Simulation summary

According to PBE+D3(BJ), triclinic SnSeS (P1, triclinic) has a formation energy from the elements of -0.44 eV atom⁻¹.
At the PBE level, rhombohedral HfZrC<sub>2</sub> (R-3m, rhombohedral) shows a formation energy from the elements of -0.97 eV atom⁻¹.
According to PET-OMAD-S (machine-learned potential), Zr4AuP (P4/mcc) has a formation energy from the elements of -0.76 eV atom⁻¹.
At the PBE level, triclinic MgZn<sub>3</sub>Si<sub>4</sub>N<sub>8</sub> (P1, triclinic) shows a formation energy from the elements of -0.88 eV atom⁻¹.
At the PET-OMat-S (machine-learned potential) level, Si3CGe2 (I-4m2) shows a formation energy from the elements of 0.27 eV atom⁻¹.
At the PET-MAD-S 1.6 (machine-learned potential) level, CrB-type scandium monosilicide shows a formation energy from the elements of -0.87 eV atom⁻¹.
At the PBE+D4 level, orthorhombic In<sub>2</sub>B (Pnnm, orthorhombic) (remark: doubtful: it includes the strain energy of another functional's geometry) shows a formation energy from the elements of 0.60 eV atom⁻¹.
According to SevenNet-l3i5 (machine-learned potential), monoclinic MnFe<sub>3</sub>Co<sub>4</sub>P<sub>4</sub> (Pm, monoclinic) has a formation energy from the elements of -0.59 eV atom⁻¹.
According to SCAN, orthorhombic Rb<sub>2</sub>CaSnCl<sub>5</sub>Br (Amm2, orthorhombic) (remark: doubtful: it includes the strain energy of another functional's geometry) has a formation energy from the elements of -2.01 eV atom⁻¹.
At the SevenNet-l3i5 (machine-learned potential) level, triclinic HfSn<sub>2</sub>GeO<sub>8</sub> (P-1, triclinic) shows a formation energy from the elements of -2.07 eV atom⁻¹.
At the r²SCAN+D3(BJ) level, a free-standing 2D crystal of monoclinic WMoSe<sub>4</sub> (C2/m, monoclinic) (1 layer thick) shows a formation energy from the elements of -0.60 eV atom⁻¹.
According to PBEsol, rhombohedral Na<sub>2</sub>TaNbS<sub>6</sub> (R3, rhombohedral) has a formation energy from the elements of -1.03 eV atom⁻¹.